Calculated properties

ScAsO4 (space group I4_1/a) by MACE-MPA-0 (machine-learned potential) → formation enthalpy -2.4 eV atom⁻¹
Ga3P2As (space group P3m1) by DFT-r2SCAN → formation enthalpy -0.5 eV atom⁻¹